Calculated properties

SiH3N(CH3)2* → N(CH3)2* + SiH3* reaction on silicon-terminated MnP-type RhSi(011) (axes b < a < c) | harmonic transition-state theory on RPBE//rev-vdW-DF2 (remark: it probably has a faster way to split) | log10 of the forward rate constant in s⁻¹ at 200 °C 5.4 | log10 of the forward rate constant in s⁻¹ at 300 °C 6.8 | log10 of the forward rate constant in s⁻¹ at 400 °C 7.7 | base-10 logarithm of the per-site reverse rate constant in s⁻¹ at 300 °C and unit coverages 1.7 | log10 of the reactive sticking coefficient at 300 °C -6.9
the reaction tmeda* → CH3N(CH3)CH2CHN(CH3)CH3* + H* on Si-terminated NiSi2(111), tmeda: tetramethylethylenediamine | harmonic transition-state theory on optB88-vdW//rev-vdW-DF2 (remark: the same calculation in rev-vdW-DF2 missed its lab check on barriers; the barrier may be too low, as DFT didn't follow the whole path) | log10 of the forward rate constant in s⁻¹ at 200 °C 0.1 | log10 of the forward rate constant in s⁻¹ at 300 °C 2.7 | log10 of the forward rate constant in s⁻¹ at 400 °C 4.6 | base-10 logarithm of the per-site reverse rate constant in s⁻¹ at 300 °C and unit coverages 2.7 | log10 of the reactive sticking coefficient at 300 °C -3.4
SiCl2F* dissociation to SiCl2* and F* on Mo/Si-terminated t-MoSi2(110) | harmonic transition-state theory on RPBE//rev-vdW-DF2 (remark: no saddle was found on the path) | log10 of the forward rate constant in s⁻¹ at 200 °C 9.3 | log10 of the forward rate constant in s⁻¹ at 300 °C 10.2 | log10 of the forward rate constant in s⁻¹ at 400 °C 10.7 | base-10 logarithm of the per-site reverse rate constant in s⁻¹ at 300 °C and unit coverages 12.6
surface decomposition of MoOBr4* to MoBr4* + O* on the Si termination of Mo3Si(110) | harmonic transition-state theory on rev-vdW-DF2 (remark: this method missed its lab check on barriers) | log10 of the forward rate constant in s⁻¹ at 200 °C 7.7 | log10 of the forward rate constant in s⁻¹ at 300 °C 8.6 | log10 of the forward rate constant in s⁻¹ at 400 °C 9.2 | base-10 logarithm of the per-site reverse rate constant in s⁻¹ at 300 °C and unit coverages 6.3 | log10 of the reactive sticking coefficient at 300 °C 0.0
the reaction SiCl4* → SiCl3* + Cl* on Si-terminated CoSi2(111) | harmonic transition-state theory on RPBE//rev-vdW-DF2 (remark: the reactant is unbound in this method, so this means little) | log10 of the forward rate constant in s⁻¹ at 200 °C -2.4 | log10 of the forward rate constant in s⁻¹ at 300 °C 0.2 | log10 of the forward rate constant in s⁻¹ at 400 °C 2.0
dissociation of adsorbed MoO(NH2)(OH) into adsorbed MoO2(NH2) and H on Mo/N-terminated β-Mo2N(001) | harmonic transition-state theory on RPBE//rev-vdW-DF2 | log10 of the forward rate constant in s⁻¹ at 200 °C 4.7 | log10 of the forward rate constant in s⁻¹ at 300 °C 6.1 | log10 of the forward rate constant in s⁻¹ at 400 °C 7.2 | base-10 logarithm of the per-site reverse rate constant in s⁻¹ at 300 °C and unit coverages -0.9
reaction Mo((CH3)3CN)2(N(CH3)2)2* → Mo((CH3)3CN)2(CH3NCH2)(N(CH3)2)* + H* on Mo(110) precovered with 3.4 C2H5 per nm², 1.75 nm² of surface per periodic cell | harmonic transition-state theory on r²SCAN+rVV10//rev-vdW-DF2 (remark: the same calculation in rev-vdW-DF2 missed its lab check on clean surfaces' barriers; the layer rearranges into a higher form than its reference, and a lower one may exist; may be too fast, as any rise to the separated fragments isn't counted) | log10 of the forward rate constant in s⁻¹ at 200 °C 9.2 | log10 of the forward rate constant in s⁻¹ at 300 °C 9.9 | log10 of the forward rate constant in s⁻¹ at 400 °C 10.4 | log10 γ (reaction probability per gas-phase collision with the surface, no blocking by the layer, 300 °C) 0.0
the reaction CCHC* → CHC* + C* on Ru(0001) precovered with 3.9 O per nm², 1.02 nm² cell | harmonic transition-state theory on optB88-vdW//rev-vdW-DF2 (remark: the same calculation in rev-vdW-DF2 missed its lab check on clean surfaces' barriers; the barrier may be too high, as the path starts above the reactants' lowest state) | log10 of the forward rate constant in s⁻¹ at 200 °C -0.1 | log10 of the forward rate constant in s⁻¹ at 300 °C 2.3 | log10 of the forward rate constant in s⁻¹ at 400 °C 4.0 | base-10 logarithm of the per-site reverse rate constant in s⁻¹ at 300 °C and unit coverages 5.7
RuHCl(CO)3* + H* -> RuCl(CO)3* + H2* step on the Al-terminated RuAl(100) slab | harmonic transition-state theory on r²SCAN+rVV10//rev-vdW-DF2 (remark: the same calculation in rev-vdW-DF2 missed its lab check on barriers) | log10 of the forward rate constant in site⁻¹ s⁻¹ at 200 °C and unit coverages 2.9 | log10 of the forward rate constant in site⁻¹ s⁻¹ at 300 °C and unit coverages 4.6 | log10 of the forward rate constant in site⁻¹ s⁻¹ at 400 °C and unit coverages 5.7 | base-10 logarithm of the per-site reverse rate constant in s⁻¹ at 300 °C and unit coverages 3.1
reaction Rh(acac)(CO)2* + O* → Rh(CO)2* + CH3C(O)2CHC(CH3)O* on Rh(111), acac: acetylacetonate | harmonic transition-state theory on RPBE//rev-vdW-DF2 (remark: the saddle is only one stage's, and another may be higher; DFT didn't follow the whole path) | log10 of the forward rate constant in site⁻¹ s⁻¹ at 200 °C and unit coverages -3.8 | log10 of the forward rate constant in site⁻¹ s⁻¹ at 300 °C and unit coverages -0.8 | log10 of the forward rate constant in site⁻¹ s⁻¹ at 400 °C and unit coverages 1.3 | base-10 logarithm of the per-site reverse rate constant in s⁻¹ at 300 °C and unit coverages 9.3
CNH(a) → CN(a) + H(a) on TiN(100)-N/Ti | harmonic transition-state theory on rev-vdW-DF2 (remark: this method missed its lab check on barriers) | log10 of the forward rate constant in s⁻¹ at 200 °C 8.8 | log10 of the forward rate constant in s⁻¹ at 300 °C 9.9 | log10 of the forward rate constant in s⁻¹ at 400 °C 10.8 | base-10 logarithm of the per-site reverse rate constant in s⁻¹ at 300 °C and unit coverages 5.5
conversion of cyclo[C(CH2CH3)CH2CH2CH2CH2]* to cyclo[C(CH2CH3)CH2CH2CH2CH]* + H* over IrSi(011) (Si-terminated, axes chosen so that b < a < c) | harmonic transition-state theory on r²SCAN+rVV10//rev-vdW-DF2 (remark: the same calculation in rev-vdW-DF2 missed its lab check on barriers) | log10 of the forward rate constant in s⁻¹ at 200 °C 3.6 | log10 of the forward rate constant in s⁻¹ at 300 °C 5.3 | log10 of the forward rate constant in s⁻¹ at 400 °C 6.5 | base-10 logarithm of the per-site reverse rate constant in s⁻¹ at 300 °C and unit coverages 6.8
reaction Al(dmap)(CH3)* → Al(CH3)* + dmap* on Cu(111), dmap: 1-dimethylamino-2-propoxide | harmonic transition-state theory on optB88-vdW//rev-vdW-DF2 (remark: the same calculation in rev-vdW-DF2 missed its lab check on barriers; the saddle has no imaginary mode on a rigid slab; DFT didn't follow the whole path) | log10 of the forward rate constant in s⁻¹ at 200 °C -3.8 | log10 of the forward rate constant in s⁻¹ at 300 °C -1.0 | log10 of the forward rate constant in s⁻¹ at 400 °C 1.1 | base-10 logarithm of the per-site reverse rate constant in s⁻¹ at 300 °C and unit coverages 7.8
elementary step Si2* → 2 Si* on Al3Sc(111) with mixed Al/Sc termination | harmonic transition-state theory on rev-vdW-DF2 (remark: this method missed its lab check on barriers; the saddle has no imaginary mode on a rigid slab; the barrier may be too low, as DFT didn't follow the whole path) | log10 of the forward rate constant in s⁻¹ at 200 °C 11.3 | log10 of the forward rate constant in s⁻¹ at 300 °C 11.6 | log10 of the forward rate constant in s⁻¹ at 400 °C 11.8 | base-10 logarithm of the per-site reverse rate constant in s⁻¹ at 300 °C and unit coverages 6.4
the reaction Al(EtCp)Cl2* → AlCl2* + (EtCp)* on Al/Ni-terminated NiAl(110) | harmonic transition-state theory on optB88-vdW//rev-vdW-DF2 (remark: the same calculation in rev-vdW-DF2 missed its lab check on barriers; the saddle has no imaginary mode on a rigid slab) | log10 of the forward rate constant in s⁻¹ at 200 °C 7.2 | log10 of the forward rate constant in s⁻¹ at 300 °C 8.1 | log10 of the forward rate constant in s⁻¹ at 400 °C 8.7 | base-10 logarithm of the per-site reverse rate constant in s⁻¹ at 300 °C and unit coverages 10.2 | log10 of the reactive sticking coefficient at 300 °C 0.0
surface reaction ZnF(ads) → Zn(ads) + F(ads) on W(110) | harmonic transition-state theory on optB88-vdW//rev-vdW-DF2 (remark: the same calculation in rev-vdW-DF2 missed its lab check on barriers) | log10 of the forward rate constant in s⁻¹ at 200 °C 12.3 | log10 of the forward rate constant in s⁻¹ at 300 °C 12.3 | log10 of the forward rate constant in s⁻¹ at 400 °C 12.4 | base-10 logarithm of the per-site reverse rate constant in s⁻¹ at 300 °C and unit coverages 10.2
reaction Ir(acac)(CO)2* → Ir(CH3C(O)CC(CH3)O)(CO)2* + H* on Ir(111) precovered with 7.4 O per nm², 1.61 nm² cell, acac: acetylacetonate | harmonic transition-state theory on RPBE//rev-vdW-DF2 (remark: may be too fast, as any rise to the separated fragments isn't counted; the reactant is unbound in this method, so this means little) | log10 of the forward rate constant in s⁻¹ at 200 °C -5.5 | log10 of the forward rate constant in s⁻¹ at 300 °C -2.4 | log10 of the forward rate constant in s⁻¹ at 400 °C -0.1
CH3CH(CH3)NCHCHNC(CH3)CH3(a) → CH3CH(CH3)NCHCHNC(CH2)CH3(a) + H(a) on CoAl(110)-Al/Co | harmonic transition-state theory on r²SCAN+rVV10//rev-vdW-DF2 (remark: the same calculation in rev-vdW-DF2 missed its lab check on barriers; the program warned about an electronic state; the slab's lower magnetic state isn't used) | log10 of the forward rate constant in s⁻¹ at 200 °C 7.7 | log10 of the forward rate constant in s⁻¹ at 300 °C 8.8 | log10 of the forward rate constant in s⁻¹ at 400 °C 9.5 | base-10 logarithm of the per-site reverse rate constant in s⁻¹ at 300 °C and unit coverages -0.2
the reaction W((CH3)3CN)* → W* + (CH3)3CN* on Si-terminated tetragonal WSi2(112) | harmonic transition-state theory on r²SCAN+rVV10//rev-vdW-DF2 (remark: the same calculation in rev-vdW-DF2 missed its lab check on barriers; no saddle was found on the path) | log10 of the forward rate constant in s⁻¹ at 200 °C -1.6 | log10 of the forward rate constant in s⁻¹ at 300 °C 0.9 | log10 of the forward rate constant in s⁻¹ at 400 °C 2.6 | base-10 logarithm of the per-site reverse rate constant in s⁻¹ at 300 °C and unit coverages 10.2
reaction Al(CH3CH(CH2)CH3)2* → Al(CH3CH(CH2)CH3)* + CH3CH(CH2)CH3* on Al-terminated γ-TiAl(110) | harmonic transition-state theory on rev-vdW-DF2 (remark: this method missed its lab check on barriers; no saddle, as the path falls straight to the products) | log10 of the forward rate constant in s⁻¹ at 200 °C 12.6 | log10 of the forward rate constant in s⁻¹ at 300 °C 12.5 | log10 of the forward rate constant in s⁻¹ at 400 °C 12.5 | base-10 logarithm of the per-site reverse rate constant in s⁻¹ at 300 °C and unit coverages 11.1
surface reaction SiH4(ads) → SiH3(ads) + H(ads) on ScSi(010) with mixed Sc/Si termination (c < a < b) | harmonic transition-state theory on optB88-vdW//rev-vdW-DF2 (remark: the same calculation in rev-vdW-DF2 missed its lab check on barriers) | log10 of the forward rate constant in s⁻¹ at 200 °C 10.3 | log10 of the forward rate constant in s⁻¹ at 300 °C 10.7 | log10 of the forward rate constant in s⁻¹ at 400 °C 11.1 | base-10 logarithm of the per-site reverse rate constant in s⁻¹ at 300 °C and unit coverages 7.5 | log10 of the reactive sticking coefficient at 300 °C 0.0
CH3NH2(a) → CH3NH(a) + H(a) on RhAl(110)-Al/Rh | harmonic transition-state theory on RPBE//rev-vdW-DF2 | log10 of the forward rate constant in s⁻¹ at 200 °C 2.5 | log10 of the forward rate constant in s⁻¹ at 300 °C 4.3 | log10 of the forward rate constant in s⁻¹ at 400 °C 5.6 | base-10 logarithm of the per-site reverse rate constant in s⁻¹ at 300 °C and unit coverages 5.1 | log10 of the reactive sticking coefficient at 300 °C -8.6
the reaction C2H5* → C2H4* + H* on Co(0001) | harmonic transition-state theory on r²SCAN+rVV10//rev-vdW-DF2 (remark: the same calculation in rev-vdW-DF2 missed its lab check on barriers) | log10 of the forward rate constant in s⁻¹ at 200 °C 10.8 | log10 of the forward rate constant in s⁻¹ at 300 °C 11.2 | log10 of the forward rate constant in s⁻¹ at 400 °C 11.4 | base-10 logarithm of the per-site reverse rate constant in s⁻¹ at 300 °C and unit coverages 8.3
H transfer from CH3CH2OH* to Me-amd* to form HMe-amd* and CH3CH2O* on Ni(111), HMe-amd: N,N'-dimethylacetamidine, Me-amd: N,N'-dimethylacetamidinate | harmonic transition-state theory on rev-vdW-DF2 (remark: this method missed its lab check on barriers) | log10 of the forward rate constant in site⁻¹ s⁻¹ at 200 °C and unit coverages 10.4 | log10 of the forward rate constant in site⁻¹ s⁻¹ at 300 °C and unit coverages 10.5 | log10 of the forward rate constant in site⁻¹ s⁻¹ at 400 °C and unit coverages 10.5 | base-10 logarithm of the per-site reverse rate constant in s⁻¹ at 300 °C and unit coverages 9.8